Simulation summary

Q: What does HSE06 give for the (10-10) surface of CoPt2Ni3 in P-3m1 (9.1 Å film) (remark: doubtful: the run may have ended in a false, metastable or unconverged electronic or spin state)?
A: The largest spin moment on one atom is 2.397 μB.

Task: estimate the r²SCAN result for the (100) facet of orthorhombic Nb2TiVO8 in Imm2, orthorhombic (10.0 Å film) (remark: doubtful: a label or description may not fit the structure that was computed).
Answer: largest spin moment on one atom 1.958 μB

Task: estimate the HSEsol result for the (11-20) facet of trigonal LaIrSbO6 in P312, trigonal (5.3 Å film).
Answer: largest spin moment on one atom 0.425 μB

Q: What does r2SCAN+D3(BJ) give for a W_Ta center in monoclinic indium orthotantalate in C2/m, monoclinic (1 in 6) (remark: doubtful: the result may have an error that comes from the set-up or the analysis)?
A: The largest spin moment on one atom is 0.416 μB.

Task: estimate the r2SCAN+D3(BJ) result for Ra2YOsO6 in Fm-3m (remark: not the ground state).
Answer: largest spin moment on one atom 1.605 μB

Task: estimate the PBEsol result for orthorhombic VGe3O8 in Immm, orthorhombic.
Answer: largest spin moment on one atom 0.962 μB, median energy of the optical transitions 5.049 eV and energy of mixing from GeO2 and VO2 in the P42/mnm structure 15.78 meV/atom

Q: What does HSE06 give for the (110) surface of K2NaCrF6 in Fm-3m (5.8 Å film)?
A: The largest spin moment on one atom is 2.534 μB.

Task: estimate the vdW-DF2 result for spinel nickel orthogermanate.
Answer: largest spin moment on one atom 1.568 μB
Experiment gives Ni2GeO4 (Fd-3m) an ordered moment of 2.2 μB (spinel, for Ni, neutron diffraction).